Computed values

## bare Mo(110) versus amorphous Si3N4 with 4.3 NH2 and 4.3 NH per nm², initial uptake of tetrakis(dimethylamido)molybdenum after the inhibitor acetylacetone (enol) (100 Pa; a layer with a one-molecule gap in each cell wherever it stays), precursor at 10 Pa
transition-state theory on rev-vdW-DF2//r2SCAN+rVV10 (no better than guessing on published processes) results
remark: this method missed its lab check on sticking probabilities; first steps on ideal surfaces, not a film's selectivity; one patch of a glass that a learned potential made; the reference surface relaxed to a lower form; the slab has a lower form; this approach missed its lab check on selectivity; uptake on Mo(110) may be too high
log10 of the Mo(110)/Si$_3$N$_4$ uptake rate ratio at 150 °C: -3.5
log10 of the Mo(110)/Si$_3$N$_4$ uptake rate ratio at 250 °C: -3.3
log10 of the Mo(110)/Si$_3$N$_4$ uptake rate ratio at 350 °C: -3.2